According to PBEsol on HSE06 geometries, Be on C's site next to O on C's site in C (space group Fd-3m) (charge +1, spin 1/2, about Cs symmetry, nucleus: O with 3 C at 1.59 to 1.61 Å and 1 Be at 1.64 Å, part of the defect, 2.73 Å from the atom with the most spin) has an isotropic ¹⁷O hyperfine constant A_iso of 2.92 MHz, an anisotropic ¹⁷O hyperfine coupling constant b (A∥ = a + 2b) of -1.26 MHz, a ¹⁷O NQCC of 8.00 MHz and a ∫(ρ↑ − ρ↓) dV over the atom's Voronoi cell of 0.007 electrons.
According to RPBE//r2SCAN+rVV10, the reaction O-H* + Sn(iPr)(NMe2)3 → O-Sn(iPr)(NMe2)2* + HNMe2 (first ligand exchange) on OH-terminated amorphous InGaZnO₄ (6.9 OH nm⁻²) (1.16 nm² supercell) (remark: not checked against measurements; one patch of a glass that a learned potential made) has a binding energy of the reactant to the surface (negative if bound) of 0.77 eV, a ΔE_rxn (separated reactants → separated products) of 0.33 eV, an energy of the separated products relative to the separated reactants for the best site identified of -0.67 eV, a reaction energy ΔE from non-interacting reactants to adsorbed products, desorption not included of 0.38 eV and a desorption energy E_des of the gaseous product of -0.04 eV.
At the HSE06 hybrid DFT level, P_O in beta-gallium oxide (O site, CN = 4 (Ga), d_avg = 2.01 Å, M = 1 μB (q = +4), 0 μB (q = +3)) (remark: it has rearranged away from the named sites; one charge is never the lowest (negative U); the same atoms are lower as another defect; an unsure charge correction) shows a (+4/+3) CTL above the VBM of 1.58 eV and a (+4/+3) CTL below the CBM of 2.63 eV.
At the r2SCAN+rVV10 level, one Kr atom in a-Si:H with C_H = 10 at.% (simulation cell: H₁₂Si₁₀₈) (guest stationary in the most stable position of one cell, its centre 2.16 Å from the nearest atom of the empty glass, nearest guest–host pair Kr–H at 2.54 Å) (remark: a learned potential made the glass) shows a Bader charge on Kr of -0.03 e, a maximum displacement magnitude among the glass matrix atoms of 0.38 Å and a strain energy of the glass network of 0.16 eV.
At the r2SCAN meta-GGA level, Gd_Ga in cubic ordered Ga₀.₇₅Al₀.₂₅P (space group #215) (ordered alloy) shows a Bader charge of the Gd atom in charge state 0 of 1.72 e.
According to PW6B95-D3(BJ)//ωB97X-D3(BJ), the gas-phase IrF₆ + Ga(CH₃)₃ ligand-exchange product complex before dissociation into Ir(CH₃)F₅ and Ga(CH₃)₂F (quartet state) (remark: not checked against measurements; strong spin-orbit coupling is left out) has a ΔH(298 K) relative to separated reactants of -333.3 kJ/mol.
According to RPBE//rev-vdW-DF2, the reaction RuOF4* → RuOF3* + F* on Ru(0001) precovered with 9.8 O per nm² (1.02 nm² cell) (remark: the barrier may be too high, as the path starts above the reactants' lowest state; the layer rearranges into a higher form than its reference, and a lower one may exist; the path may rise further; only an estimate, as no saddle converged) has a transition-state energy relative to the gas-phase reactant of 0.71 eV.
According to r2SCAN+rVV10, a loss peak (mostly the O-H stretch of weakly hydrogen-bonded OH bonded to Si; the higher in wavenumber of 2 such) in the infrared difference spectrum (after less before, reacting groups only, field normal to the surface, 20 cm-1 line width) of the step O-H* + SiMe3(OMe) → O-SiMe2(OMe)* + CH4 on alpha-cristobalite SiO₂ (101) surface carrying 4.9 × 10¹⁴ single silanols/cm² (cell area 1.6 nm²) (remark: not checked against measurements; the product may have lower forms) has a loss of infrared intensity per cell, expressed as that of a single line of equal height of 7.5 km/mol.
According to r2SCAN on HSE06 geometries, a Sr_Zr-V_O pair in monoclinic zirconia (space group #14) (charge -1, spin 1/2, on the O site with 3 Zr at a mean 2.09 Å, about C1 symmetry, nucleus: O with 4 Zr at 2.17 to 2.30 Å, 2.18 Å from the atom with the most spin) (remark: in a test radical the isotropic part was over 25% off the all-electron value) has an isotropic ¹⁷O hyperfine constant A_iso of -24.3 MHz and an anisotropic ¹⁷O hyperfine coupling constant b (A∥ = a + 2b) of -2.22 MHz.
At the r2SCAN meta-GGA level, a F_O-N_O pair in tetragonal tin monoxide (charge 0, C2 symmetry, atom: the defect's F, with 4 Sn, 3 O and 1 N as neighbours) shows a single-atom spring constant k_max along the stiffest direction with all other atoms clamped of 5.96 eV/Å², a middle eigenvalue of the on-site force-constant matrix with all other atoms held fixed of 5.47 eV/Å² and a lowest eigenvalue of the single-atom Hessian (all other atoms frozen) of 1.79 eV/Å².
According to r2SCAN on HSE06 geometries, Al on Si's site next to Ge on Si's site in 4H-SiC (space group P63mc) (4H polytype, charge 0, spin 1/2, on the hexagonal site of Si and the hexagonal site of Si, about C1 symmetry, nucleus: Si with 4 C at 1.87 to 1.90 Å, 1.87 Å from the atom with the most spin) (remark: probably depends on the cell's size) has a ∫(ρ↑ − ρ↓) dV over the atom's Voronoi cell of 0.006 electrons.
According to HISS, a V_Si-Hᵢ pair in zinc blende Si₀.₅Ge₀.₅ (chemically ordered alloy, total spin moment of 1 μ_B in the 0 charge state and 2 μ_B in the -1 charge state) (remark: the spin is unsure; the carrier changes its orbital on the way; such barriers missed their lab check, and real ones can be far lower) has a Marcus barrier for electron capture in charge state 0 of 0.68 eV and a non-radiative hole-capture barrier by Marcus theory, starting from charge state -1 of 0.37 eV.
At the rev-vdW-DF2 level, NH₃* + O* → NH₂* + OH* on Ir(111) (9.7 O/nm² precoverage) (surface cell area 1.03 nm²) (remark: this method missed its lab check on clean surfaces' barriers; the layer rearranges into a higher form than its reference, and a lower one may exist; the search may have missed a lower arrangement of the layer) shows an activation barrier with respect to the separately adsorbed reactants of 0.70 eV, a reverse barrier referenced to the products adsorbed separately of 0.08 eV and a transition-state destabilisation relative to the clean surface, both energies referenced to the gas (positive = less stable) of 0.95 eV.
According to HSE06 hybrid DFT, an Al_Mg-Li_Mg pair in magnesium oxide (lowest-energy structure taken separately for each charge) (remark: the supercell may bias an open shell's anisotropy; not checked against measurements) has a lowest (most negative or least positive) strain derivative of the formation energy among defect orientations, (001) biaxial tension, charge state +1, Fermi level at the valence band maximum of 43 meV/%, a (dE_f/dε_∥)_max over orientations, (001) biaxial strain, tension positive, q = +1, E_F = E_VBM of 62 meV/%, a lowest slope of formation energy vs. tensile strain among defect orientations, uniaxial stress along [110], charge +1, Fermi level at the valence band maximum of 15 meV/% and a formation energy change per unit tensile strain under [110] uniaxial stress, highest value over orientations, q = +1, E_F at the valence band maximum of 33 meV/%.
According to PBEsol on HSE06 geometries, Li on Al's site in wurtzite AlN (space group P63mc) (charge +1, spin 3/2, about C3v symmetry, nucleus: Al with 4 N at 1.87 to 1.91 Å, 3.14 Å from the atom with the most spin, mean of 3 alike) has an aluminum-27 nuclear quadrupole coupling eQV_zz/h of -2.38 MHz and a ∫(ρ↑ − ρ↓) dV over the atom's Voronoi cell of 0.003 electrons.
According to rev-vdW-DF2, the reaction Al(CH3)2Cl* → Al(CH3)Cl* + CH3* on Al-terminated Al3Ta(110) precovered with 7.2 Br per nm² (1.4 nm² cell) (remark: this method missed its lab check on clean surfaces' barriers; the barrier may be far too high, as the path may not begin at the reactant's lowest pose; the surface itself rearranges; counts from the reactant's rearranged layer; the top may be too high, as its layer is in a higher form than the reactant's; may include a further rebuilding of the surface) has a transition-state energy relative to the gas-phase reactant of 0.78 eV.